Computed values

Q: What does PBEsol on HSE06 geometries give for the H-Mg pair (H_i–Mg_Ga) in monoclinic Ga2O3 (charge +1, spin 1/2, on the Ga site with 6 O at a mean 2.00 Å, about C1 symmetry, nucleus: Ga with 4 O at 1.80 to 1.92 Å, 1.92 Å from the atom with the most spin)?
A: The quadrupole coupling eQVzz/h of ⁶⁹Ga is 24.2 MHz and the net spin on the atom (in its Voronoi cell) is -0.003 electrons.

Task: estimate the HSE06 result for interstitial Ga in monoclinic InGaZnO4 (#10) (Ga and Zn ordered in rows, charge +2, spin 1/2, about Cs symmetry, nucleus: Ga with 4 O at 1.86 to 1.93 Å and 1 In at 2.47 Å, part of the defect, 2.47 Å from the atom with the most spin) (remark: this charge is never the stable one).
Answer: quadrupole coupling eQVzz/h of ⁶⁹Ga -19.1 MHz, field-gradient asymmetry η 0.10, net spin on the atom (in its Voronoi cell) 0.159 electrons, net s spin on the atom (in its PAW sphere) 0.052 electrons, net p spin on the atom (in its PAW sphere) 0.046 electrons and net d spin on the atom (in its PAW sphere) 0.019 electrons

Q: What does DD-PBE0 on HSE06 geometries give for the vacancy-Fe pair (V_N–Fe_Ga) in wurtzite GaN (charge +1, spin 5/2, about Cs symmetry, nucleus: Ga with 3 N at 1.92 Å, 3.23 Å from the atom with the most spin)?
A: The quadrupole coupling eQVzz/h of ⁶⁹Ga is 58.3 MHz and the net spin on the atom (in its Voronoi cell) is 0.035 electrons.

Q: What does r2SCAN on HSE06 geometries give for Ga on Si's site next to interstitial H in alpha-quartz SiO2 (P3221) (charge +1, spin 1/2, about C1 symmetry, nucleus: Ga with 4 O at 1.74 to 1.92 Å, part of the defect, 1.91 Å from the atom with the most spin) (remark: HSE06, which gave the structure, may spread the hole too far)?
A: The quadrupole coupling eQVzz/h of ⁶⁹Ga is -51.0 MHz and the net spin on the atom (in its Voronoi cell) is -0.008 electrons.